Computed values

Formula	System	Method	Remark	Activation barrier relative to the adsorbed reactant [eV]
elementary step NH* → H* + N* on NH/Mo(110) (7.1 NH nm⁻² preadsorbed)	lateral cell area: 1.12 nm²	optB88-vdW//rev-vdW-DF2	the same calculation in rev-vdW-DF2 missed its lab check on clean surfaces' barriers; the layer rearranges into a higher form than its reference, and a lower one may exist; the layer has a lower arrangement that the search missed; the search may have missed a lower arrangement of the layer	1.25
CCCHCCHCC* → CCHCCHCC* + C* on Ru(101̄5)	-	r2SCAN+rVV10//rev-vdW-DF2	the same calculation in rev-vdW-DF2 missed its lab check; the barrier may be too low, as DFT didn't follow the whole path	1.20